Compound	Symmetry	Functional	Incompressibility [GPa]
Ba₃PCl₃	Pm3̄m, No. 221	PET-OMAD-S (machine-learned potential)	31
Ca₂Pd₃In	R3̄m, No. 166	hybrid DFT (HSE06)	80
BaYNi₂Si₂	P4mm, No. 99	DFT-PBEsol	45
SrMg₂CuGa	I4mm, No. 107	PET-OMAD-S (machine-learned potential)	41
Ti4Cu	I4/mmm	SevenNet-l3i5 (machine-learned potential)	116
CaZnAl₆	P4/mmm, No. 123	MACE-MPA-0 (machine-learned potential)	58
ZrPt₂S₃Se₃	P3m1, No. 156	rVV10	47
Au2Ni3Sn2	R-3m	DFT-PBEsol	150